A surface N atom (bonded to 2 Si, and to Ge of the adsorbate; 0.3 Å below the adsorbate-free surface's top heavy atom) beside reacted GeH4 (split into GeH3 (on N and Si) and H (on Si)) on pristine β-Si3N4(0001) (coverage 0.67 per nm²) was studied in r2SCAN+rVV10 (remark: the surface is metastable, as it has a lower form; other products may be lower), where its shortest bond length N-Si equals 1.74 Å, its longest bond length N-Si equals 1.75 Å and its bond length N-Ge (to the adsorbate) equals 1.81 Å.